Simulation summary

## CaAl in Pbcm, #57
DFT-r2SCAN results
formation energy per atom: -0.28 eV atom⁻¹

## Ag₃PdCl₇ in Cm, #8
r2SCAN+rVV10 results
formation energy per atom: -0.61 eV atom⁻¹

## V₂O₃(OH)₂ in C2/m, #12
r2SCAN+U+rVV10 results
formation energy per atom: -1.97 eV atom⁻¹

## Ta₂Ru₅SiB₂ in P4/mbm, #127
DFT-r2SCAN results
formation energy per atom: -0.68 eV atom⁻¹

## La₂Y₂Pt₃ in I2₁3, #199
DFT-r2SCAN results
formation energy per atom: -1.13 eV atom⁻¹

## AgCuCd2F8 in P-1
DFT-r2SCAN results
formation energy per atom: -2.01 eV atom⁻¹

## Pr₂Pd₂In in P4/mbm, #127
DFT-r2SCAN results
formation energy per atom: -0.85 eV atom⁻¹

## C₁₂H₁₃BrO₃ in P2₁, #4
r2SCAN+rVV10 results
formation energy per atom: -0.23 eV atom⁻¹